Simulation summary

Cu$_7$Pt$_3$ in C2/m, No. 12, (010) face, 5.6-Å-thick slab / MEAM (force field) / E$_{surf}$: 1.73 J/m²
Pb2Cd2S3Te in Cm, (010) surface, 10.2 Å film / GAM (remark: doubtful: it includes the strain energy of another functional's geometry) / E$_{surf}$: 0.15 J/m²
MoScC$_2$ in P6$_3$/mmc, No. 194, (11-20) face, 7.8-Å-thick slab / PET-MAD-S 1.6 (machine-learned potential) / E$_{surf}$: 2.95 J/m²
Zn$_4$AuHf in P6/mmm, No. 191, (11-20) face, 6.4-Å-thick slab / PBEsol / E$_{surf}$: 1.44 J/m²